DFT results

- Fe2Co3Ge (C2/m, No. 12): GGA-PBEsol electronic DOS in a window of about ±0.2 eV centered on the Fermi energy 0.949 states/eV per atom, spin polarization P close to the Fermi level -50.98 %, maximum spin magnetic moment on a single atom 2.484 Bohr magnetons
- V2W2Mo3 (C2/m, No. 12): LAK electronic DOS in a window of about ±0.2 eV centered on the Fermi energy 0.471 states/eV per atom
- HfZr4N5 (I4/mmm, No. 139), +2.4% biaxial strain parallel to (001), zero out-of-plane strain: LDA electronic DOS in a window of about ±0.2 eV centered on the Fermi energy 0.332 states/eV per atom, strain-induced change in total energy 27.82 meV per atom, mean in-plane stress (negative in compression) 14.85 GPa
- CoPd5 (P-6m2, No. 187), ε_biax = +0.8% in the (0001) plane: r2SCAN+rVV10 electronic DOS in a window of about ±0.2 eV centered on the Fermi energy 1.128 states/eV per atom, spin polarization P close to the Fermi level -67.49 %, maximum spin magnetic moment on a single atom 2.242 Bohr magnetons, strain-induced change in total energy 1.918 meV per atom, mean in-plane stress (negative in compression) 2.682 GPa
- Ta5Mn4Fe (P4/mmm, No. 123), P = 16 GPa: PBEsol+SOC electronic DOS in a window of about ±0.2 eV centered on the Fermi energy 0.405 states/eV per atom, maximum spin magnetic moment on a single atom 0.779 Bohr magnetons, maximum absolute local orbital moment 0.031 Bohr magnetons
- Ga2Al2BSb5 (R3m): r²SCAN electronic DOS in a window of about ±0.2 eV centered on the Fermi energy 0.030 states/eV per atom
- Ba3GaAlSn2 (Imm2, No. 44): r2SCAN+D3(BJ)-ATM+SOC electronic DOS in a window of about ±0.2 eV centered on the Fermi energy 0.317 states/eV per atom
- Co2CuAl3 (P4/mmm, No. 123), ε_biax = +1.5% in the (100) plane: AM05 electronic DOS in a window of about ±0.2 eV centered on the Fermi energy 0.428 states/eV per atom, strain-induced change in total energy 4.577 meV per atom, mean in-plane stress (negative in compression) 4.034 GPa
- Pt4Ag3Sn (I4/mmm, No. 139): LDA electronic DOS in a window of about ±0.2 eV centered on the Fermi energy 0.354 states/eV per atom
- delafossite PdCoO2, under +4.5% shear between [1-100] and [0001]: optB86b-vdW electronic DOS in a window of about ±0.2 eV centered on the Fermi energy 0.172 states/eV per atom, mean carrier speed at the Fermi energy 5.010 10⁵ m/s
- Nb4TaC5 (I4/m), on the lattice of Hf4TaC5: r2SCAN+SOC electronic DOS in a window of about ±0.2 eV centered on the Fermi energy 0.379 states/eV per atom
- Si4GeSn3 (P3m1), +1.6% biaxial strain in the (0001) plane: GGA-PBEsol electronic DOS in a window of about ±0.2 eV centered on the Fermi energy 0.039 states/eV per atom, strain-induced change in total energy 5.739 meV per atom, mean in-plane stress (negative in compression) 2.256 GPa